{"compound": "platinum nickel silicide PtNiSi", "space_group": "F-43m, no. 216", "system": "at p = 20 GPa", "method": "DFT-PBE", "lowest zone-center optical phonon frequency (negative if imaginary) [cm^-1]": 228.6}
{"compound": "hafnium molybdenum titanium oxide Hf2MoTiO8", "space_group": "P-42m, no. 111", "method": "CHGNet 0.3.0 (machine-learned potential)", "lowest zone-center optical phonon frequency (negative if imaginary) [cm^-1]": 82.55}
{"compound": "ordered Mg0.75Zn0.25O", "space_group": "Pm-3m, no. 221", "system": "[001], [110] shear strain component = +2.4%", "method": "PET-OMAD-S (machine-learned potential)", "lowest zone-center optical phonon frequency (negative if imaginary) [cm^-1]": 183.3}
{"compound": "Sc4InN5", "space_group": "I4/mmm", "method": "PET-MAD-S 1.6+D3(BJ) (machine-learned potential)", "lowest zone-center optical phonon frequency (negative if imaginary) [cm^-1]": 119.7}
{"compound": "In2Ga2AlSb5", "space_group": "R3m", "method": "MACE-MPA-0+D3(BJ) (machine-learned potential)", "lowest zone-center optical phonon frequency (negative if imaginary) [cm^-1]": 26.83}
{"compound": "hafnium zirconium titanium nitride HfZrTi4N6", "space_group": "C2/m, no. 12", "method": "SevenNet-0 (machine-learned potential)", "lowest zone-center optical phonon frequency (negative if imaginary) [cm^-1]": 103.5}
{"compound": "Al2InSb2As", "space_group": "P3m1, no. 156", "method": "PET-OMat-S (machine-learned potential)", "lowest zone-center optical phonon frequency (negative if imaginary) [cm^-1]": 40.85}
{"compound": "potassium thallium iodide KTlI2", "space_group": "P-3m1, no. 164", "method": "DFT-r2SCAN", "lowest zone-center optical phonon frequency (negative if imaginary) [cm^-1]": 37.06}
{"compound": "ilmenite-type lithium tantalate", "space_group": "R-3, no. 148", "method": "DFT-PBEsol", "lowest zone-center optical phonon frequency (negative if imaginary) [cm^-1]": 115.4}
{"compound": "hafnium niobium nitride HfNb2N3", "space_group": "P4/mmm, no. 123", "method": "PET-OMAD-S (machine-learned potential)", "lowest zone-center optical phonon frequency (negative if imaginary) [cm^-1]": -91.75}
{"compound": "Hg3STe2", "space_group": "P3m1", "system": "+1.5% uniaxial strain along [0001], other dimensions held", "method": "Stillinger-Weber (force field)", "lowest zone-center optical phonon frequency (negative if imaginary) [cm^-1]": 32.89}
{"compound": "ZnHgSeTe", "space_group": "R3m, no. 160", "system": "+2.4% isotropic strain within the (0001) plane", "method": "PBEsol+D3(BJ)", "lowest zone-center optical phonon frequency (negative if imaginary) [cm^-1]": 29.19}
{"compound": "Li2MnN2", "space_group": "P-3m1", "system": "+1.5% uniaxial strain along [1-100]", "method": "PET-OMat-S (machine-learned potential)", "lowest zone-center optical phonon frequency (negative if imaginary) [cm^-1]": 281.0}
{"compound": "AlGa2P3", "space_group": "Cc", "method": "PET-OMAD-S (machine-learned potential)", "lowest zone-center optical phonon frequency (negative if imaginary) [cm^-1]": 77.16}
{"compound": "zinc blende copper(I) chloride", "space_group": "F-43m, no. 216", "system": "-1.5% isotropic strain within the (110) plane", "method": "DFT-PBE", "lowest zone-center optical phonon frequency (negative if imaginary) [cm^-1]": 135.1}
{"compound": "palladium nickel zinc nitride Pd3Ni3Zn2N2", "space_group": "P4mm, no. 99", "method": "MACE-MPA-0 (machine-learned potential)", "lowest zone-center optical phonon frequency (negative if imaginary) [cm^-1]": 57.30}